DFT results

A defect pair of an interstitial hydrogen atom and a nitrogen monovacancy (H_i–V_N) in wurtzite GaN in P63mc (charge +1, spin 1/2, about Cs symmetry, nucleus: Ga with 1 H at 1.79 Å and 3 N at 1.90 to 1.93 Å, 3.43 Å from the atom with the most spin) was studied in DD-PBE0 on HSE06 geometries (remark: this charge is never the stable one; the isotropic part lacks core polarization), where its ⁶⁹Ga isotropic hyperfine coupling equals 56.5 MHz and its ⁶⁹Ga anisotropic hyperfine parameter b (A∥ = a + 2b) equals 6.06 MHz.
An oxygen monovacancy (V_O) in β-Ga2O3 (charge +1, spin 1/2, on the O site with 3 Ga at a mean 1.91 Å, about Cs symmetry, nucleus: Ga with 3 O at 1.84 to 1.87 Å, with the most spin) was studied in DD-PBE0 on HSE06 geometries (remark: this charge is never the stable one; the isotropic part lacks core polarization), where its ⁶⁹Ga isotropic hyperfine coupling equals 2133 MHz and its ⁶⁹Ga anisotropic hyperfine parameter b (A∥ = a + 2b) equals 74.9 MHz.